r²SCAN predicts that LiNi$_{2}$P$_{2}$ in I4/mmm has a calculated density of 4.85 g/cm³, a formation energy ΔE$_{cp}$ relative to the most competing phases of -10 meV/atom, an atomization energy per atom of 4.18 eV per atom and an electronic density of states at the Fermi level N(E$_{F}$) of 0.48 per eV per atom. r2SCAN+rVV10 predicts that Cu$_{3}$Sn in Pm$\bar{3}$m has a calculated density of 9.28 g/cm³, an atomization energy per atom of 3.91 eV per atom and an electronic density of states at the Fermi level N(E$_{F}$) of 0.268 per eV per atom. Experimentally, Cu3Sn (phase not stated) has a density of 8.9 g/cm³ (298 K). r2SCAN+rVV10 gives MgBe$_{4}$S$_{5}$ in P2$_{1}$ a calculated density of 2.32 g/cm³, a formation energy ΔE$_{cp}$ relative to the most competing phases of 49 meV/atom and an atomization energy per atom of 4.56 eV per atom. r²SCAN gives RuP in Pnma (spin-unpolarized) a calculated density of 8.16 g/cm³, an atomization energy per atom of 5.46 eV per atom and an electronic density of states at the Fermi level N(E$_{F}$) of 0.618 per eV per atom. When RuP (Pnma) is measured, the density is 8.194 g/cm³ (x-ray). r²SCAN predicts that ZrTiNb in P3m1 has a calculated density of 6.56 g/cm³, a formation energy ΔE$_{cp}$ relative to the most competing phases of 105 meV/atom, an atomization energy per atom of 5.50 eV per atom and an electronic density of states at the Fermi level N(E$_{F}$) of 0.91 per eV per atom. r²SCAN predicts that Gd$_{3}$Si$_{3}$B in Imm2 has a calculated density of 6.98 g/cm³, a formation energy ΔE$_{cp}$ relative to the most competing phases of 70 meV/atom, an atomization energy per atom of 5.33 eV per atom and an electronic density of states at the Fermi level N(E$_{F}$) of 0.31 per eV per atom. r²SCAN predicts that LaGaN$_{2}$ in Pbca has a calculated density of 6.31 g/cm³, a formation energy ΔE$_{cp}$ relative to the most competing phases of 106 meV/atom and an atomization energy per atom of 5.09 eV per atom. r²SCAN gives MgMoAl$_{2}$B$_{8}$ in P6/mmm a calculated density of 4.15 g/cm³, a formation energy ΔE$_{cp}$ relative to the most competing phases of 54 meV/atom, an atomization energy per atom of 5.51 eV per atom and an electronic density of states at the Fermi level N(E$_{F}$) of 0.23 per eV per atom. r²SCAN gives Sc$_{9}$Ti$_{4}$N$_{14}$ in P$\bar{1}$ a calculated density of 4.39 g/cm³, a formation energy ΔE$_{cp}$ relative to the most competing phases of 22 meV/atom, an atomization energy per atom of 6.54 eV per atom and an electronic density of states at the Fermi level N(E$_{F}$) of 0.11 per eV per atom. r²SCAN gives 4H-SiC a calculated density of 3.22 g/cm³, a formation energy ΔE$_{cp}$ relative to the most competing phases of -299 meV/atom and an atomization energy per atom of 6.44 eV per atom. Measurements on it find a density of 3.2 g/cm³ (4-layer polytype, ceramic, sintered, mixed 4H/6H, powder with 1.69 wt% O). Measurements on SiC (phase not stated) find a cohesive energy of 6.3621 eV per atom. r²SCAN gives ordered Hg$_{0.5}$Cd$_{0.5}$I$_{2}$ in P$\bar{4}$m2 a calculated density of 5.26 g/cm³, a formation energy ΔE$_{cp}$ relative to the most competing phases of 2 meV/atom and an atomization energy per atom of 1.64 eV per atom. r²SCAN predicts that Ca$_{2}$FePdH$_{6}$ in C2/m has a calculated density of 3.88 g/cm³, a formation energy ΔE$_{cp}$ relative to the most competing phases of 117 meV/atom and an atomization energy per atom of 3.14 eV per atom. r²SCAN gives AuGe in Pmma (spin-unpolarized) a calculated density of 10.90 g/cm³ and an electronic density of states at the Fermi level N(E$_{F}$) of 0.279 per eV per atom. r²SCAN predicts that NaAs in Immm has a calculated density of 3.57 g/cm³, a formation energy ΔE$_{cp}$ relative to the most competing phases of 176 meV/atom, an atomization energy per atom of 2.32 eV per atom and an electronic density of states at the Fermi level N(E$_{F}$) of 0.34 per eV per atom. r²SCAN gives MgSiN$_{2}$ in Pmc2$_{1}$ a calculated density of 3.16 g/cm³, a formation energy ΔE$_{cp}$ relative to the most competing phases of 73 meV/atom and an atomization energy per atom of 5.29 eV per atom. In experiments on MgSiN2 (Pna21), the density is 3.12 g/cm³ (X-ray density, X-ray powder diffraction). r²SCAN predicts that rutile TiO2 in P42/mnm has a calculated density of 4.25 g/cm³, a formation energy ΔE$_{cp}$ relative to the most competing phases of 14 meV/atom and an atomization energy per atom of 6.76 eV per atom. Experimentally, TiO2 (P42/mnm) has a density of 4.24 g/cm³ (rutile, specific gravity) and a cohesive energy of 6.6 eV per atom (rutile).